Calculations on the (110) facet of La₂AsSe (No. 123) (6.1-Å-thick slab) with HSE yield a theoretical bandgap energy of 0.00 eV. With r²SCAN, we obtain for a substitutional Pb impurity at the Al site (PbAl) in AlGa₅As₅Sb (No. 6) (1 out of 4) a unit cell dimension a of 7.087 Å, a cell parameter along the b axis of 4.087 Å, a c of 10.03 Å, a ⟨d⟩ from the doped site to its 4 NNs of 2.768 Å and a volume change per atom of 1.999 %. With GGA-PBEsol, we obtain for the (10-10) surface of AuRhO2 (P63/mmc) (5.3 Å film) a surface energy per unit area of 1.11 J/m^2. Calculations on the (010) surface of CoAsS (Pmn21) (9.1 Å film) with r²SCAN yield a nearest-neighbor distance averaged over all atoms of 2.218 Å, a vertical distance between the film's topmost and bottommost nuclei of 8.681 Å and a minimum nearest-neighbour distance of 2.110 Å. With GGA-PBEsol, we obtain for Al substituting for Ge in BaAuGe (P213) (1 in 8) an energy of substitution of 0.21 eV. With r²SCAN, we obtain for YbHg3 (P63/mmc) (remark: doubtful: two programs disagree under PBEsol) a near-Fermi-level density of states (DOS, window half-width ≈ 0.2 eV) of 0.400 states/eV per atom. Calculations on the (11-20) facet of La₄N₂O (No. 166) (7.2-Å-thick slab) with r²SCAN yield a near-Fermi-level density of states (DOS, window half-width ≈ 0.2 eV) of 0.748 states/eV per atom. Calculations on the (11-20) facet of Co₇Fe (No. 187) (3.7-Å-thick slab) with HISS (remark: doubtful) yield a work function Φ of 4.04 eV.